Calculated properties

Q: What does PBE+D3(BJ) give for a 2D sheet of rhombohedral BiSbTe<sub>3</sub> (R3m) (1 layer)?
A: The mean nearest-neighbour distance is 3.051 Å, the vertical distance between the top and bottom atoms is 7.495 Å and the lattice parameter along the a axis is 4.292 Å.

Task: estimate the PBE+D3(BJ) result for a 2D sheet of rhombohedral ordered GaSe<sub>0.5</sub>S<sub>0.5</sub> (R3m) (3 layers).
Answer: mean nearest-neighbour distance 2.419 Å, vertical distance between the top and bottom atoms 20.39 Å and average spacing between adjacent layers 7.822 Å

Q: What does LDA give for a 2D sheet of ordered Sb<sub>2</sub>Se<sub>1.5</sub>Te<sub>0.75</sub>S<sub>0.75</sub>?
A: The mean nearest-neighbour distance is 2.664 Å, the vertical distance between the top and bottom atoms is 10.88 Å, the lattice parameter along the a axis is 3.978 Å, the cell parameter along the b axis is 11.16 Å, the avg. distance from Te to its 2 NNs is 2.907 Å and the avg. distance from S to its 2 NNs is 2.620 Å.

Task: estimate the PBEsol result for the (001) surface of rock-salt hafnium mononitride (4.5 Å film).
Answer: mean nearest-neighbour distance 2.206 Å, film thickness measured between the outermost atomic centers 2.303 Å and shortest interatomic distance d<sub>min</sub> 2.206 Å